## an O vacancy with 2 N in place of 2 O beside it near the interface of SiO2 on the polar faces of GaN, 0.7 Å into the amorphous SiO2 from interface 1, the Ga face, (0001), of GaN against SiO2
HISS results
remark: one site in one model; one charge is only metastable; the defect moves or rebonds away from this site; includes a wider rearrangement of the stack; the same calculation in HSE06 missed its lab check
transition level above valence band of GaN (-1/-2): 4.50 eV